Computed values

formula & symmetry & system & theory & remark & ΔEf [eV] \\
\hline
Hf1 Pd6 Zn5 & Cmmm & neutral hafnium-on-zinc antisite defect (site 1 of 3), 36-atom cell, from the pure elements & PET-MAD-S 1.6 (machine-learned potential) & - & 0.3 \\
Sc7NiI12 & R-3 & neutral I-on-Sc antisite (6-fold site), 40-atom cell, from the pure elements & r2SCAN & - & 2.3 \\
MgSc2GeO6 & R3 & neutral O interstitial, 40-atom cell, from the pure elements & WC & doubtful: it includes the strain energy of another functional's geometry & 1.5 \\
Bi4 O11 V2 & P-1 & neutral missing oxygen atom (site 4 of 6), 34-atom cell, from the pure elements & r²SCAN+D3(BJ) & doubtful: it includes the strain energy of another functional's geometry & 5.6 \\
KCuS & P63/mmc & neutral S vacancy, 24-atom cell, from the pure elements & vdW-DF2 & doubtful: it includes the strain energy of another functional's geometry & 2.9 \\
As1 Nb1 O4 & P-1 & neutral interstitial copper atom, 36-atom cell, from the pure elements & PBEsol & doubtful: it includes the strain energy of another functional's geometry & 1.9 \\
Cd6 Hg1 S4 Se3 & R3m & neutral interstitial sulfur, 42-atom cell, from the pure elements & r2SCAN & - & 1.3 \\
Pb4S2SeTe & Pm & neutral S-on-Se antisite, 32-atom cell, from the pure elements & r²SCAN+rVV10 & - & 0.0 \\
Pt6 Sb1 Zn1 & Fm-3m & neutral missing zinc atom, 32-atom cell, from the pure elements & r2SCAN & doubtful & 1.9 \\
ordered Ge₀.₈Si₀.₂ & C2/m & neutral germanium-on-silicon antisite defect, 30-atom cell, Si-rich & r2SCAN & - & 0.0 \\
As1 Ga2 In5 Sb6 & Cm & neutral missing gallium atom (next to 4 Sb), 42-atom cell, from the pure elements & MACE-MPA-0 (machine-learned potential) & - & 1.6 \\
Ag1 F6 Pt1 & P-31c & neutral missing platinum atom, 48-atom cell, from the pure elements & PET-MAD-S 1.6 (machine-learned potential) & - & 8.0 \\
As2 In7 P2 Sb3 & I-4m2 & neutral missing arsenic atom, 28-atom cell, from the pure elements & rVV10 & doubtful: it includes the strain energy of another functional's geometry & 1.3 \\
Cd3 S2 Te6 Zn5 & Cm & neutral missing cadmium atom (next to 4 Te), 32-atom cell, from the pure elements & HSE06 & doubtful: it includes the strain energy of another functional's geometry & 2.8 \\
Y5Ru4Ga & P4/mmm & neutral Y vacancy (14-fold site), 40-atom cell, from the pure elements & r2SCAN & doubtful: a label or description may not fit the structure that was computed & 3.4 \\
Bi1 Hg1 P1 Sr2 & P2₁/m & neutral phosphorus-on-mercury antisite defect, 30-atom cell, from the pure elements & PBEsol & doubtful: it relaxed to a cell whose proportions differ from the given one's by over 8% & 0.6 \\
TiCuAl2 & P1 & neutral Cu-on-Al antisite (next to 9 Al and 3 Cu), 36-atom cell, from the pure elements & PBEsol & - & 0.2 \\
Mo1 Ta3 & Immm & neutral missing tantalum atom (site 2 of 2), 36-atom cell, Ta-rich & r²SCAN+SOC & doubtful: it includes the strain energy of another functional's geometry & 3.6 \\
Pt1 Se1 Te1 & P3m1 & neutral tellurium-on-platinum antisite defect (site 5 of 5), 45-atom cell, from the pure elements & optPBE-vdW & doubtful: it includes the strain energy of another functional's geometry & 1.8 \\
Ge2 O8 Si1 Sn1 & P2/m & neutral missing oxygen atom (next to 2 Ge and 1 Sn), 48-atom cell, from the pure elements & PBEsol & - & 4.0 \\
ZrRu6P4 & P-6m2 & neutral P vacancy (6-fold site), 33-atom cell, from the pure elements & r2SCAN & - & 4.2 \\
Nb4 Rh1 & R-3m & neutral missing rhodium atom, 35-atom cell, Nb-rich & N12 & doubtful: it includes the strain energy of another functional's geometry & 3.1 \\
ordered Mg₀.₅Cd₀.₅S & R3m & neutral missing sulfur atom (next to 4 Mg), 32-atom cell, from the pure elements & r2SCAN & - & 4.9 \\
Cd3 Se3 Te1 Zn1 & Pmm2 & neutral missing selenium atom (site 1 of 3), 32-atom cell, from the pure elements & vdW-DF3-opt1 & doubtful: it includes the strain energy of another functional's geometry & 2.7 \\
F6 Ga1 Y1 & Fm-3m & neutral missing fluorine atom, 32-atom cell, from the pure elements & SevenNet-l3i5 (machine-learned potential) & - & 5.3 \\
Al3 La1 Ni2 & P6/mmm & neutral missing aluminum atom, 36-atom cell, from the pure elements & PBEsol & - & 2.4 \\
anticotunnite dilithium sulfide & - & neutral missing lithium atom (4-fold site), 48-atom cell, Li-rich & SevenNet-l3i5 (machine-learned potential) & - & 2.0 \\
Pt1 Se4 Sn1 & P-3m1 & neutral tin-on-selenium antisite defect (site 1 of 4), 48-atom cell, from the pure elements & rVV10 & - & 0.0 \\
PtSSe & P3m1 & neutral S-on-Se antisite (site 1 of 3), 36-atom cell, from the pure elements & SevenNet-0 (machine-learned potential) & doubtful: it includes the strain energy of another functional's geometry & 0.0 \\
Au2 Ba1 O2 & I4₁/amd & neutral missing oxygen atom, 30-atom cell, from the pure elements & PBEsol & - & 2.3 \\
Ag1 In2 Sr1 & Cmcm & neutral missing silver atom, 32-atom cell, from the pure elements & PBEsol & - & 1.0 \\
SrMg2Ti2O7 & Imm2 & neutral O vacancy (next to 2 Ti), 24-atom cell, from the pure elements & HSE06 & doubtful: it includes the strain energy of another functional's geometry & 6.1 \\